Calculated properties

We ran PBE on B20 RuGe (space group P2_13, No. 198) and found that its bulk modulus B0 is 171 GPa.

We ran GFN1-xTB (tight binding) on ZrMoSe4 (space group P-6m2, No. 187) (remark: doubtful: it relaxed to a cell whose proportions differ from the given one's by over 8%) and found that its bulk modulus B0 is 45 GPa.

We ran optB88-vdW on HfTaC2 (space group P4/mmm, No. 123) (lattice parameters set to VTaC2 values) and found that its bulk modulus B0 is 476 GPa.

When Ti2Zn (space group I4/mmm, No. 139) (lattice parameters set to Hf2Zn values) is calculated with PBE, the bulk modulus B0 is 42 GPa.